Simulation summary

At the r²SCAN level, PtCu3Al4 (Im-3m) shows a reflectivity at 589 nm of 65.22 %, an index of refraction at 589 nm of 3.341, an Im(ñ) at 589 nm of 4.424 and an Im(ñ) at 193 nm of 1.937.
At the PBEsol level, Ir5Co (P2/m) shows a reflectivity at 589 nm of 76.08 %, an index of refraction at 589 nm of 2.961, an Im(ñ) at 589 nm of 5.817, an index of refraction at 193 nm of 0.905 and an Im(ñ) at 193 nm of 1.992.
According to PBEsol, rhombohedral BiAlO3 (R3c) has a reflectivity at 589 nm of 21.46 %, an index of refraction at 589 nm of 2.726, an Im(ñ) at 589 nm of 0.000, an index of refraction at 193 nm of 1.887 and an Im(ñ) at 193 nm of 1.754.
At the WC level, a substitutional selenium atom (Se_{C}) in C (Fd-3m) (1 in 54) (remark: doubtful) shows a reflectivity at 589 nm of 4.657 %, an index of refraction at 589 nm of 1.348, an Im(ñ) at 589 nm of 0.377, an index of refraction at 193 nm of 2.995 and an Im(ñ) at 193 nm of 0.516.
At the r²SCAN level, CoMn (Pm-3m) shows a reflectivity at 589 nm of 44.21 %, an index of refraction at 589 nm of 3.914, an Im(ñ) at 589 nm of 1.978, an index of refraction at 193 nm of 0.876 and an Im(ñ) at 193 nm of 2.059.
At the PBEsol level, Nb6AlGaC2 (Amm2) shows a reflectivity at 589 nm of 50.90 %, an index of refraction at 589 nm of 3.517, an index of refraction at 193 nm of 1.989 and an Im(ñ) at 193 nm of 2.097.
At the r²SCAN level, Rb substituting for K in KIn2ClBr2 (I4/mmm) (1 in 5) shows a reflectivity at 589 nm of 21.40 %, an index of refraction at 589 nm of 2.710, an Im(ñ) at 589 nm of 0.165, an index of refraction at 193 nm of 1.541 and an Im(ñ) at 193 nm of 1.045.
At the PBEsol level, Zn3PbSe4 (Pm-3m) shows a reflectivity at 589 nm of 51.54 %, an index of refraction at 589 nm of 3.510, an index of refraction at 193 nm of 1.127 and an Im(ñ) at 193 nm of 1.864.
According to HSE06+BSE, RbAlS2 (C2/c) has a reflectivity at 589 nm of 11.78 % and an index of refraction at 589 nm of 2.045.
According to rev-vdW-DF2, IrSn4 (P4/nbm) has a reflectivity at 589 nm of 61.76 %, an index of refraction at 589 nm of 3.484, an Im(ñ) at 589 nm of 4.041, an index of refraction at 193 nm of 0.790 and an Im(ñ) at 193 nm of 2.375.
According to HSE06+BSE, BaAl2O4 (P21/m) has a reflectivity at 589 nm of 10.26 % and an index of refraction at 589 nm of 1.942. When BaAl2O4 (P63) is measured, the refractive index is 1.683 (at 589 nm).
According to PBEsol, Te substituting for Ag in delafossite AgAlO2 (R-3m) (14.3% Te) has a reflectivity at 589 nm of 20.86 %, an index of refraction at 589 nm of 2.644, an Im(ñ) at 589 nm of 0.294, an index of refraction at 193 nm of 1.356 and an Im(ñ) at 193 nm of 0.921.
At the PBEsol level, CoRhNi4Si6 (I4/mmm) shows a reflectivity at 589 nm of 52.37 %, an index of refraction at 589 nm of 2.580, an Im(ñ) at 589 nm of 2.975, an index of refraction at 193 nm of 2.639 and an Im(ñ) at 193 nm of 3.427.
At the r²SCAN level, Ru3Pt5Al8 (Pm-3m) (remark: doubtful) shows a reflectivity at 589 nm of 46.50 % and an Im(ñ) at 589 nm of 2.543.
At the r²SCAN level, RbTcF6 (R-3m) shows a reflectivity at 589 nm of 7.233 %, an index of refraction at 589 nm of 1.736, an Im(ñ) at 589 nm of 0.001, an index of refraction at 193 nm of 1.357 and an Im(ñ) at 193 nm of 0.004.
At the PBEsol level, a neutral Li interstitial in Ca6PtO8 (Fm-3m) (30-atom cell) shows a reflectivity at 589 nm of 13.37 %, an index of refraction at 589 nm of 2.074, an Im(ñ) at 589 nm of 0.356, an index of refraction at 193 nm of 1.631 and an Im(ñ) at 193 nm of 0.768.